DFT results

With r2SCAN+rVV10//rev-vdW-DF2, we obtain for the reaction CHCHC* → CCHC* + H* on Rh(111) precovered with 4.0 CH3C per nm² (1.01 nm² cell) (remark: not checked against measurements; the slab's lower magnetic state isn't used) a reaction energy (each species adsorbed separately) of 0.02 eV. With RPBE//rev-vdW-DF2, we obtain for H-H bond scission in adsorbed H₂ to give 2 H* on Mo(110) precovered by 6.2 Br nm⁻² (slab cell with a surface area of 1.12 nm²) (remark: not checked against measurements) a reaction energy (each species adsorbed separately) of -0.89 eV. Calculations on CH₂C(CH)O(a) → CHC(CH)O(a) + H(a) on the Ru(101̄5) facet with RPBE//rev-vdW-DF2 (remark: not checked against measurements) yield a reaction energy (each species adsorbed separately) of 0.18 eV. Calculations on the reaction [C6H5S]* + MoO2Cl2 → Cl* + [C6H5S]MoO2Cl at a full inhibitor layer of benzenethiol (bound by PhSH + OH* → C6H5S* + H2O; 2.7 per nm²), less one molecule per cell, on OH-terminated amorphous Al₂O₃ (7.2 OH nm⁻²) (in-plane cell area 1.11 nm²) with optB88-vdW//r2SCAN+rVV10 (remark: not checked against measurements; one patch of a glass that a learned potential made; the slab has a lower form) yield a reaction energy (from the separated reactants to the adsorbed products) of -1.10 eV and a reaction energy (from the separated reactants to the separated products) of -0.11 eV. With rev-vdW-DF2//r2SCAN+rVV10, we obtain for the reaction O-[C6H15Si]* + MoO2Cl2 → O-MoOCl2(O[C6H15Si])* at a full inhibitor layer of butyl(dimethylamino)dimethylsilane (bound by SiMe2(nBu)(NMe2) + H* → SiC6H15* + C2H7N; 2.1 per nm²), less one molecule per cell, on OH-terminated amorphous SiO₂ (4.1 OH nm⁻²) (in-plane cell area 1.45 nm²) (remark: not checked against measurements; one patch of a glass that a learned potential made; the slab has a lower form) a reaction energy (from the separated reactants to the adsorbed products) of -0.39 eV. With r2SCAN+rVV10, we obtain for the reaction [C2H6N]* + MoCp2H2 → H* + [C2H6N]MoH(C5H5)2 (MoCp2H2 = bis(cyclopentadienyl)dihydridomolybdenum) at a full inhibitor layer of bis(dimethylamino)dimethylsilane (bound by SiMe2(NMe2)2 → SiC4H12N* + C2H6N*; 1.1 per nm²) on bare TiN(100) (1.78 nm² cell) (remark: not checked against measurements) a reaction energy (from the separated reactants to the separated products) of 1.41 eV. With r2SCAN+rVV10//rev-vdW-DF2, we obtain for the reaction Al(C2H5)Br* → Al(C2H5)* + Br* on Al/Sc-terminated Al3Sc(111) (remark: this method puts whole depositions too far uphill) a reaction energy (each species adsorbed separately) of -0.10 eV. Calculations on cyclo[CH₂CH₂CH₂CH₂CH₂]_ads → cyclo[CH₂CH₂CH₂CH₂CH]_ads + H_ads at the iridium (111) surface with RPBE//rev-vdW-DF2 (remark: not checked against measurements) yield a reaction energy (each species adsorbed separately) of 0.25 eV.